Calculated properties

Calculations on RbLiIn2I8 in P-3, trigonal with r2SCAN+rVV10 yield an electrons per atom (filled shells, Rb 4p) of 6.0, a band centre from the valence band top (filled shells, Rb 4p) of -10.25 eV, an electrons per atom (filled shells, In 5s) of 1.0, a band centre from the valence band top (filled shells, In 5s) of -5.67 eV, an electrons per atom (filled shells, In 5p) of 1.6 and an electrons per atom (filled shells, I 5p) of 5.3.
With r2SCAN+U, we obtain for Mn(SO2)2(AsF6)2 in Fdd2, orthorhombic an electrons per atom (filled shells, Mn 3d) of 5.1, a band centre from the valence band top (filled shells, Mn 3d) of -1.60 eV, an electrons per atom (filled shells, As 4s) of 0.6, a band centre from the valence band top (filled shells, As 4s) of -10.37 eV, an electrons per atom (filled shells, As 4p) of 0.9 and a band centre from the valence band top (filled shells, As 4p) of -6.56 eV.
With r2SCAN+rVV10, we obtain for Sc4SbTe3 in I4/mmm, tetragonal an electrons per atom (filled shells, Te 5s) of 1.7, a band centre from the Fermi level (filled shells, Te 5s) of -12.90 eV, an electrons per atom (filled shells, Te 5p) of 4.7 and a band centre from the Fermi level (filled shells, Te 5p) of -4.58 eV.
With r²SCAN, we obtain for MgCoIr in Imma an electrons per atom (filled shells, Co 3d) of 7.7, a band centre from the Fermi level (filled shells, Co 3d) of -2.57 eV, an electrons per atom (filled shells, Ir 5d) of 8.3 and a band centre from the Fermi level (filled shells, Ir 5d) of -3.12 eV.
With r²SCAN, we obtain for LaFeZr2N4 in Cmcm, orthorhombic an electrons per atom (filled shells, Zr 4d) of 2.2, a band centre from the Fermi level (filled shells, Zr 4d) of -4.05 eV, an electrons per atom (filled shells, N 2p) of 4.1 and a band centre from the Fermi level (filled shells, N 2p) of -4.28 eV.
With r²SCAN, we obtain for Sr2Pt4SbAs3 in P-4m2, tetragonal an electrons per atom (filled shells, As 4s) of 1.7, a band centre from the Fermi level (filled shells, As 4s) of -11.61 eV, an electrons per atom (filled shells, As 4p) of 3.7 and a band centre from the Fermi level (filled shells, As 4p) of -4.23 eV.
Calculations on BaRhBiSb in P4/nmm, tetragonal with r2SCAN+rVV10 yield an electrons per atom (filled shells, Bi 6p) of 3.7, a band centre from the Fermi level (filled shells, Bi 6p) of -2.02 eV, an electrons per atom (filled shells, Sb 5s) of 1.7, a band centre from the Fermi level (filled shells, Sb 5s) of -9.99 eV, an electrons per atom (filled shells, Sb 5p) of 3.7 and a band centre from the Fermi level (filled shells, Sb 5p) of -3.41 eV.
With r²SCAN, we obtain for Zr3RhIr2Ga3 in P-62m an electrons per atom (filled shells, Zr 4d) of 2.9, a band centre from the Fermi level (filled shells, Zr 4d) of -2.75 eV, an electrons per atom (filled shells, Rh 4d) of 8.3, a band centre from the Fermi level (filled shells, Rh 4d) of -2.77 eV, an electrons per atom (filled shells, Ir 5d) of 8.0 and a band centre from the Fermi level (filled shells, Ir 5d) of -3.21 eV.